Computed values

| Compound | Symmetry | System | Method | Result |
|---|---|---|---|---|
| CuInO2 (copper indium oxide) | #123 | P = 12 GPa | DFT-PBE | density of states within about 0.2 eV of the Fermi level 0.267 states/eV per atom; mean Fermi velocity 6.183 10⁵ m/s |
| YSc2InN4 | P4mm | at 5 GPa | MACE-MPA-0 (machine-learned potential) | volume 12.5 Å³/atom |
| fluorite-type nickel disilicide | - | uniaxial strain ∥ [110]: -1% | DFT-PBE | computed band gap 0.00 eV |
| AgAu2Sn | #25 | uniaxial strain ∥ [010]: +1.2% | DFT-r2SCAN | volume 19.0 Å³/atom |
| In2N4ScY | #10 | - | DFT-PBE | mean electron mass 0.19 m_e |
| Cu5CoSn2 | Pmm2 | at 2.5 GPa | PET-MAD-S 1.6 (machine-learned potential) | volume 13.4 Å³/atom |
| ReSe4W | #8 | - | DFT-PBEsol | density of states within about 0.2 eV of the Fermi level 0.382 states/eV per atom |
| MoB | I41/amd | -0.8% biaxial strain in the (001) plane | DFT (LDA) | energy relative to the unstrained cell 2.824 meV/atom; mean in-plane stress, positive in tension -5.575 GPa |